First-principles data

[DFT-PBEsol] FrSeO2F (P21/m): transverse elastic wave velocity in the polycrystal = 1.085 km s⁻¹, Debye temperature from elastic wave velocities = 124.7 K
[MACE-MPA-0 (machine-learned potential)] Al8Ga6Ba4SiGe (I-42m, No. 121): transverse elastic wave velocity in the polycrystal = 2.432 km s⁻¹, Debye temperature from elastic wave velocities = 283.2 K
[PET-OMat-S (machine-learned potential)] Ta3SiGe5 (C2, No. 5): transverse elastic wave velocity in the polycrystal = 3.001 km s⁻¹, Debye temperature from elastic wave velocities = 392.0 K
[DFT (r2SCAN)] Ru4Nb4CN3 (I4mm, No. 107): transverse elastic wave velocity in the polycrystal = 4.143 km s⁻¹, Debye temperature from elastic wave velocities = 598.8 K
[DFT (r2SCAN)] ZnPb3STe2Se (Pm, No. 6): transverse elastic wave velocity in the polycrystal = 1.355 km s⁻¹, Debye temperature from elastic wave velocities = 143.1 K
[PET-OMat-S (machine-learned potential)] RuZn4Cd2 (I4/mmm): transverse elastic wave velocity in the polycrystal = 2.315 km s⁻¹, Debye temperature from elastic wave velocities = 296.9 K
[DFT (r2SCAN)] Sc3Y3AsS5 (Cm, No. 8): transverse elastic wave velocity in the polycrystal = 3.505 km s⁻¹, Debye temperature from elastic wave velocities = 427.5 K
[DFT (r2SCAN)] Zn6Rh3TaHf2 (Cmm2, No. 35): transverse elastic wave velocity in the polycrystal = 2.279 km s⁻¹, Debye temperature from elastic wave velocities = 305.5 K
[EAM (force field)] Ni3CoFe12 (Pm-3m, No. 221): transverse elastic wave velocity in the polycrystal = 2.873 km s⁻¹, Debye temperature from elastic wave velocities = 422.6 K
[SevenNet-l3i5 (machine-learned potential)] Pb2Mg2TeSSe2 (P-1, No. 2): transverse elastic wave velocity in the polycrystal = 1.837 km s⁻¹, Debye temperature from elastic wave velocities = 205.8 K
[DFT-PBEsol] ZrTiPd6 (P63/mmc): transverse elastic wave velocity in the polycrystal = 2.940 km s⁻¹, Debye temperature from elastic wave velocities = 395.9 K
[DFT (r2SCAN)] In2Al2PAs3 (Cmm2): transverse elastic wave velocity in the polycrystal = 2.885 km s⁻¹, Debye temperature from elastic wave velocities = 327.8 K